Calculated properties

formula & symmetry & case & functional & density of states N(E) averaged over approximately E_F ± 0.4 eV [states/eV per atom] \\
\hline
TaSn₂Se₆ & P3̄m1 & Sb_Sn defect, 1 of 8 replaced & rev-vdW-DF2 & 0.304 \\
MgPb₂ & P6̄m2 & - & SCAN & 0.460 \\